compound & case & method & remark & result \\
\hline
(-111)-oriented monoclinic ZrO$_{2}$ after surface hydroxylation (4.5 × 10¹⁴ OH/cm² in bridging sites) & Ru atom (bonded to 8 C) of intact adsorbed RuCpEt(CO)2, adsorption density 0.75 nm⁻² & PBEsol ΔSCF on r2SCAN+rVV10 geometries & its lab check passed, but had no case like this; its calibration, in a metal, may not carry over; less sure for a transition metal in a compound & core-level Ru 3d5/2 binding energy (from the vacuum level of the adsorbate-free surface, calibrated to one measured line) 286.83 eV \\
(0001) face of ruthenium with 25% of its hcp hollows filled by oxygen in a 2×2 superstructure & surface Ru atom (bonded to 9 Ru, and to Br of the adsorbate; 1.2 Å below the adsorbate-free surface's top heavy atom; one of 2 alike) beside reacted TiBr4 (split into Br3Ti (on O and Ru) and Br (on Ru)), adsorption density 0.99 nm⁻² & r2SCAN ΔSCF on r2SCAN+rVV10 geometries & its lab check passed, but had no case like this; other products may be lower & core-level Ru 3d5/2 binding energy (from the Fermi level, calibrated to one measured line) 279.57 eV; core-level Ru 3d5/2 binding-energy shift (relative to the substrate's own line) -0.43 eV; initial-state part of the Ru 3d5/2 shift (relative to the substrate's own line) -0.38 eV; final-state (screening) part of the Ru 3d5/2 shift (relative to the substrate's own line) -0.05 eV \\